Computed values

Crystal  Symmetry  Case  Method  Remark  Result
Sc4Pd2AgIn  R-3m  -0.5% biaxial strain in the (11-20) plane  r²SCAN  -  cell length c 23.45 Å; density ρ 6.570 g/cm^3; mean nearest-neighbor separation 2.877 Å; smallest first-neighbour distance of scandium 2.840 Å; maximum first-shell bond length around scandium 3.379 Å; ε_⊥ (normal to the (11-20) plane) 0.517 %
C26H8Br2F14N2O4  P-1, triclinic  at 0.5 GPa  r2SCAN+rVV10  -  conduction-band effective mass 2.21 m0
Ag2I4BrCl  Pm, monoclinic  -  BEEF-vdW  -  E_form -0.43 eV per atom
Co2Cu3Mo  P-6m2, hexagonal  -  MACE-MPA-0 (machine-learned potential)  -  bulk modulus B_0 175 GPa
C7H6N2  P2_1, monoclinic  at 1.5 GPa  LDA  doubtful  harmonic mean of the directional hole effective masses 5.115 m0
IrMnO4  P2_1, monoclinic  on the lattice of MnCoO4  HSE06+D3(BJ)  doubtful  highest spin moment of any atom 3.070 μB
Na2Hg2GeSn  P-6m2, hexagonal  -  BEEF-vdW  -  atomic volume 26.0 Å³ per atom
ZrTaCr2C4  P2/m, monoclinic  on the lattice of Cr2TaNbC4  r²SCAN  -  N(E) within ~0.2 eV of E_F 0.348 states/eV per atom; spin polarisation of the electronic states near the Fermi level 53.33 %; Hill shear modulus 197.5 GPa; Hill-averaged Young's modulus 482.5 GPa; highest spin moment of any atom 2.217 μB; ν_H 0.221